DFT results

Q: What does r²SCAN give for a single layer of SnS-type PbGeSSe with Ge and S in the upper sublayer and Pb and Se in the lower sublayer (initialized with a polar distortion and relaxed) (remark: not checked against measurements)?
A: The lattice constant along the armchair axis is 4.664 Å, the lattice constant along the zigzag axis is 3.939 Å, the thickness between its outer atomic planes is 2.78 Å, the polar displacement of the metals along the armchair axis is 0.533 Å, the in-plane 2D polarization is 374 pC/m and the electrostatic potential step (vacuum above minus below) is -1.186 V.